DFT results

[PBEsol] ordered HfSi₀.₅Ge₀.₅ (Pmn2₁, no. 31): speed of sound (longitudinal, polycrystalline) = 4.944 km/s, transverse elastic wave velocity in the polycrystal = 2.847 km/s, Debye temperature from elastic constants = 364.4 K
[PET-OMat-S (machine-learned potential)] ordered Hf₀.₅Zr₀.₅In₀.₅Al₀.₅ (P4mm, no. 99): elastic stiffness c44 = 74.59 GPa, ν (Hill average) = 0.270, speed of sound (longitudinal, polycrystalline) = 4.475 km/s, transverse elastic wave velocity in the polycrystal = 2.514 km/s, Debye temperature from elastic constants = 304.2 K
[LAK] CaVSb2 (R3m): density of states within about 0.2 eV of the Fermi energy = 0.657 states/eV per atom, mean carrier speed at the Fermi energy = 3.475 10⁵ m/s, near-EF spin polarization = 42.83 %, max. atomic spin moment ms = 2.109 μ_B
[r²SCAN+D4] BeK₂Rb₂AsP (R3m, no. 160), -3% strain applied along the [11-20] axis: min. optical phonon freq. at Γ (imag. as negative) = 38.32 cm-1, mean electronic dielectric constant ε∞ = 4.123, long-wavelength refractive index n∞ averaged over polarisation directions = 2.030
[HSE06+D3(BJ)] ordered W₀.₇₅Mo₀.₂₅S₀.₇₅Se₁.₂₅ (P3m1, no. 156), at 3 gigapascals (remark: without LO-TO splitting): highest phonon wavenumber at q = 0 (without LO–TO splitting) = 453 cm-1
[AM05] Ru₄ZrMg (F-43m, no. 216): density of states within about 0.2 eV of the Fermi energy = 1.139 states/eV per atom
[SG4] BaSrTe2 (R-3m), +1.5% uniaxial strain along [11-20]: ΔE vs. the undeformed cell = 0.995 meV per atom, uniaxial stress (tension positive) = 0.564 GPa
[PBEsol] Ni₁₀MoV (P-1, no. 2): bulk modulus K = 243 GPa